DFT results

| Formula | Symmetry | System | Theory | Remark | Result |
|---|---|---|---|---|---|
| ordered Mo0.5W0.5O3 | P4mm, #99 | (001)-plane biaxial strain: -3% | PBEsol | - | average volume per atom 14 Å3/atom |
| MgTaBi | P4/nmm, #129 | lattice fixed to that of MgHfBi | LAK | - | DOS near EF (about ±0.2 eV) 0.546 states/eV per atom |
| CaMgW4O10 | Amm2, #38 | - | vdW-DF-cx | - | DOS near EF (about ±0.4 eV) 0.486 states/eV per atom |
| AgYPo2 | Imma, #74 | - | r2SCAN | - | DOS near EF (about ±0.4 eV) 0.158 states/eV per atom; relative energy E_rel (reference: R-3m ordering) 38.77 meV atom⁻¹ |
| CsKWBr6 | F-43m, #216 | - | PBEsol | doubtful: a missing or small moment may come from starting with too little spin, or none | DOS near EF (about ±0.2 eV) 1.123 states/eV per atom |
| Co4Ag3Al | Cm, #8 | ferromagnetic | PBEsol | - | average volume per atom 13 Å3/atom |
| Nb6Pt7 | R-3m, #166 | - | OFR2 | - | DOS near EF (about ±0.4 eV) 0.855 states/eV per atom |
| Mg2IrZnO6 | R3 | +1.5% shear strain between [11-20] and [0001] | r2SCAN | - | calculated bandgap energy 0.0 eV |